Computed values

gas-phase reaction Al(C2H5)2(dmap) → Al(C2H5)2 + dmap, dmap: 1-dimethylamino-2-propoxide by optB88-vdW//PBE0-D3(BJ) (remark: not checked against measurements) → reaction enthalpy at 298 K 511.0 kJ/mol
gas-phase H2 activation by Ru(CH2CHCH2)2 through oxidative addition to yield RuH2(CH2CHCH2)2 by CCSD(T)//ωB97X-D3(BJ) (remark: the same calculation in ωB97M-V missed its lab check on transition metals' reaction enthalpies) → reaction enthalpy at 298 K -100.3 kJ/mol
gas-phase reaction Al(C2H5)2(CH3) → AlH(C2H5)(CH3) + C2H4 by ωB97M(2)//PBE0-D3(BJ) (remark: the same calculation in ωB97M-V missed its lab check) → reaction enthalpy at 298 K 119.9 kJ/mol
the gas-phase reaction MoO2Br2 + SiH4 → MoO2HBr + SiH3Br by PBE0-D3(BJ) (remark: not checked against measurements) → reaction enthalpy at 298 K 57.1 kJ/mol, reaction entropy at 298 K and 1 bar 25 J/(mol K)
gas-phase reaction Rh(Me-amd)(C2H4)2 + H2 → RhH(C2H4)2 + HMe-amd, Me-amd: N,N'-dimethylacetamidinato by CCSD(T)//PBE0-D3(BJ) (remark: not checked against measurements) → reaction enthalpy at 298 K 105.6 kJ/mol
the gas-phase reaction NH2CH2CH2NH2 → CH2CHNH2 + NH3 by ωB97M-V//PBE0-D3(BJ) (remark: not checked against measurements) → reaction enthalpy at 298 K 29.6 kJ/mol
gas-phase activation of CH3CH2I by Rh(acac)(CO) to give the oxidative-addition product Rh(C2H5)(acac)I(CO), acac: acetylacetonate by PW6B95-D3(BJ)//ωB97X-D3(BJ) (remark: the same calculation in ωB97M-V missed its lab check on transition metals' reaction enthalpies) → reaction enthalpy at 298 K -159.7 kJ/mol
gas-phase reaction In(OtBu)3 + NH3 → In(NH2)(OtBu)2 + tBuOH by ωB97M(2)//PBE0-D3(BJ) (remark: not checked against measurements) → reaction enthalpy at 298 K 30.5 kJ/mol